* CuYO3 (Pbcm): SCAN+rVV10 (remark: doubtful: it includes the strain energy of another functional's geometry) E_f -2.42 eV per atom
* Sc3La3As2S (Cm): optB88-vdW E_f -1.16 eV per atom
* Zn2Pd6B (Fm-3m): DFT (PBEsol) E_f -0.41 eV per atom
* InTlIr4U4 (P4/m): DFT (PBEsol) E_f -0.29 eV per atom
* Ge6Se5S (Imm2): r2SCAN+rVV10 E_f -0.14 eV per atom
* Mo3W2Nb3 (P-1): r2SCAN+SOC (remark: doubtful: it includes the strain energy of another functional's geometry) E_f -0.11 eV per atom
* Zr3PbO7 (P2_1/m): AM05 (remark: doubtful: it includes the strain energy of another functional's geometry) E_f -3.03 eV per atom
* ScSbSe3 (P2_1/m): rVV10 E_f -0.95 eV per atom
* Sc2SiS (R-3m): DFT-LDA (remark: doubtful: it includes the strain energy of another functional's geometry) E_f -1.44 eV per atom
* Al5Ni4Nb (P4/mmm): r2SCAN meta-GGA E_f -0.62 eV per atom
* Zn2STe (R3m): DFT-LDA (remark: doubtful: it includes the strain energy of another functional's geometry) E_f -0.55 eV per atom
* V2O3 (Ia-3): r2SCAN meta-GGA E_f -2.63 eV per atom; vs experimental value: V2O3 (R-3c): formation enthalpy = -1210 kJ/mol (298 K)